We ran vdW-DF-C09 on HfIn5Pt [No. 123] and found that its bulk modulus B0 is 90 GPa.
We ran r2SCAN on MoO6Pb3 [No. 12] ((001) plane strained biaxially by -2%) and found that its strong-absorption onset (α = 10 μm⁻¹) is 2.331 eV, its reflectance R at λ = 589 nm is 29.81 %, its refractive index at a wavelength of 589 nm is 3.396, its imaginary part of the refractive index at 589 nm is 0.170, its refractive index at a wavelength of 193 nm is 1.885 and its imaginary part of the refractive index at 193 nm is 1.242.
We ran LDA on Zr3Pd3Al2Ga [Amm2] (Amm2 order with 50% unlike pairs) (remark: doubtful: it includes the strain energy of another functional's geometry) and found that its total energy with respect to the Amm2 configuration with 33% unlike-atom pairs is -0.019 meV/atom.
We ran r²SCAN+rVV10 on ordered In0.5Ga0.5Te [No. 23] and found that its volume is 29.9 A^3/atom.
We ran sX-LDA on C7H6N2 [No. 4] (under 1 GPa pressure) and found that its theoretical electronic band gap is 3.85 eV.
When AgAu [No. 141] (initial space group I41/amd) is calculated with PBEsol, the elastic constant C13 is 135.8 GPa, the elastic constant C33 is 170.0 GPa, the elastic constant C44 is 53.19 GPa, the polycrystalline Poisson's ratio ν (Hill average) is 0.392, the polycrystalline longitudinal elastic wave velocity vl is 3.560 km/s and the aggregate shear-wave velocity VS is 1.502 km/s.
We ran PBEsol on AlGa3NP3 [No. 25] (remark: doubtful) and found that its me* is 0.12 m_0.
We ran r2SCAN on BaGa2InZn [No. 119] and found that its volume is 23.8 A^3/atom.
We ran HSE06 on magnesium hexafluorozirconate [No. 123] ((001) plane strained biaxially by +0.8%) and found that its unit cell dimension a is 4.099 Å, its unit-cell edge length c is 8.113 Å, its calculated density is 2.796 g/cm³, its mean nearest-neighbour distance is 1.998 Å, its distance from magnesium to the closest atom in its first coordination shell is 2.050 Å and its maximum distance from Mg to its first-shell neighbors is 2.145 Å.
When Co2FeIn2Ir2Mn [No. 115] (67% unlike-species pairs, P-4m2 ordering) is calculated with r2SCAN, the density of electronic states g(E) within roughly 0.4 eV on either side of the Fermi level is 0.638 states/eV per atom, the electron spin polarization in an energy window around EF is -26.19 %, the largest local magnetic moment (spin contribution) is 3.770 μ_B and the total energy with respect to the P-4m2 configuration with 100% unlike-atom pairs is 60.97 meV/atom.
We ran PBEsol on Y7In2Se3 [C2/m] (+1.5% biaxial strain in the (001) plane) (remark: doubtful: the average over energy may be far from the value at the Fermi level itself, and can even change the other way) and found that its density of electronic states g(E) within roughly 0.4 eV on either side of the Fermi level is 0.856 states/eV per atom.
We ran HSE06 on BaCaBi [P4/nmm] and found that its softest optical mode frequency at q = 0 (negative if unstable) is 28.13 cm^-1.
When Al4CuMo2Ni [No. 38] is calculated with r2SCAN, the calculated density is 6.392 g/cm³, the mean nearest-neighbour distance is 2.618 Å, the unit cell dimension a is 4.369 Å, the unit-cell edge length b is 5.618 Å, the unit-cell edge length c is 8.933 Å and the mean Mo-site bond distance (CN = 14) is 2.803 Å.
We ran LDA on KTlGe2H6 [Pm] and found that its formation energy from the elements is -0.09 eV atom⁻¹.
We ran r2SCAN on Ba6Bi3Se2 [No. 139] and found that its formation energy from the elements is -1.40 eV atom⁻¹.
When NbWIr6 [P-6m2] is calculated with PET-OMAD-S (machine-learned potential), the volume is 14.4 A^3/atom.
When MgNi2O3 [Cmmm] (on the lattice of MgCu2O3) is calculated with PBEsol, the magnetic moment is 0.17 μ_B/atom.
We ran r2SCAN on Cu4In3Sb [No. 65] (remark: doubtful) and found that its density of electronic states g(E) within roughly 0.2 eV on either side of the Fermi level is 0.361 states/eV per atom.
When ordered ZrRhSb0.25As0.75 [No. 215] (uniaxial strain ε = -2.25% along [001]) is calculated with HSE06, the calculated density is 8.261 g/cm³, the mean nearest-neighbour distance is 2.626 Å, the distance from antimony to the closest atom in its first coordination shell is 2.670 Å, the maximum distance from Sb to its first-shell neighbors is 2.670 Å and the mean transverse strain ε_trans is 0.786 %.
We ran LDA on Cu5FeV2 [No. 115] (remark: doubtful: the average over energy may be far from the value at the Fermi level itself, and can even change the other way) and found that its density of electronic states g(E) within roughly 0.2 eV on either side of the Fermi level is 0.862 states/eV per atom.
When IrNi2W [No. 139] is calculated with LDA, the average vF is 3.290 10⁵ m/s.
We ran SevenNet-l3i5 (machine-learned potential) on AlAu2InY [No. 129] and found that its formation energy from the elements is -0.58 eV atom⁻¹.
We ran HSE06 on ordered NbReS0.5Te3.5 [No. 156] (remark: doubtful: it includes the strain energy of another functional's geometry) and found that its formation energy from the elements is -0.30 eV atom⁻¹.
When FeNi4Pt [No. 65] ((100) plane strained biaxially by +1.5%) is calculated with SevenNet-0 (machine-learned potential), the volume is 11.9 A^3/atom.
We ran vdW-DF-C09 on Ga2Hf6Rh [No. 189] (cell parameters taken from Hf6RhSn2) and found that its density of electronic states g(E) within roughly 0.2 eV on either side of the Fermi level is 1.124 states/eV per atom.
We ran HISS on Ta2Mo5Co [Pmmm] and found that its theoretical electronic band gap is 0.00 eV.
We ran r2SCAN on AgSc3Zn2 [No. 164] and found that its calculated density is 5.424 g/cm³, its mean nearest-neighbour distance is 2.890 Å, its unit cell dimension a is 4.759 Å, its unit-cell edge length c is 5.829 Å and its mean Ag-site bond distance (CN = 8) is 2.923 Å.
When RbCrTeO6 [P312] (at 15 GPa) is calculated with PBEsol, the magnetic moment is 0.11 μ_B/atom.
When ordered PbMgS0.5Se1.5 [No. 99] is calculated with PET-OMAD-S (machine-learned potential), the Hill-averaged shear modulus GH is 22.85 GPa, the Young's modulus (Voigt–Reuss–Hill average) is 59.50 GPa, the elastic constant C11 is 85.54 GPa, the elastic constant C12 is 45.83 GPa, the elastic constant C13 is 19.26 GPa and the elastic constant C33 is 111.0 GPa.
When sodium antimonate [No. 63] (+2% [010] uniaxial strain, lateral dimensions fixed) is calculated with LAK, the me* is 0.42 m_0.
When CoO6WY2 [No. 148] (cell parameters taken from Y2CoCrO6) is calculated with WC, the density of electronic states g(E) within roughly 0.2 eV on either side of the Fermi level is 0.633 states/eV per atom, the electron spin polarization in an energy window around EF is -19.71 % and the largest local magnetic moment (spin contribution) is 1.741 μ_B.
When Ag7Ni [C2/m] is calculated with PBEsol, the theoretical electronic band gap is 0.00 eV.